First-principles data

Compound, Symmetry, Theory, Result
Pd8PtAl2, C2/m, r²SCAN, "electrons per atom (filled shells, Pd 4d) 9.3; band centre from the Fermi level (filled shells, Pd 4d) -2.80 eV; electrons per atom (filled shells, Pt 5d) 9.0; band centre from the Fermi level (filled shells, Pt 5d) -2.70 eV; electrons per atom (filled shells, Al 3p) 2.0; band centre from the Fermi level (filled shells, Al 3p) -4.01 eV"
AgLa3Ru, #62, r²SCAN, "electrons per atom (filled shells, La 5d) 2.1; band centre from the Fermi level (filled shells, La 5d) -1.76 eV; electrons per atom (filled shells, La 4f) 0.2; band centre from the Fermi level (filled shells, La 4f) -1.87 eV; electrons per atom (filled shells, Ru 4d) 7.3; band centre from the Fermi level (filled shells, Ru 4d) -2.34 eV"